Simulation summary

We ran HSE06 on r²SCAN geometries on an In atom (bonded to 6 O at 2.10 to 2.33 Å) in amorphous InGaZnO4 of low density (5.24 g/cm³) (defect-free, quenched sample 2) (remark: such values missed their lab check, which had only other elements; a learned potential made the glass; the sign means little, as η is near 1) and found that its ¹¹⁵In nuclear quadrupole coupling constant (C_Q) is 57 MHz.
When a C atom (in C8H23HfN4; bonded to 3 H and C; one of 2 alike) of the adsorbed product of the step O-Hf(NEtMe)3* + Me2NNH2 → O-Hf(NEtMe)2(NHNMe2)* + HNEtMe (earlier: Hf(NEtMe)4 binds at O-H and loses NEtMe as HNEtMe) on α-cristobalite SiO2(101) with 4.9 single silanols per nm² (coverage 0.61 per nm²) is calculated with r²SCAN+rVV10 (remark: the product may have lower forms), the C-H bond distance is 1.09 Å, the bond length d(C-C) is 1.53 Å and the height h above the top non-H atom of the adsorbate-free slab is 1.7 Å.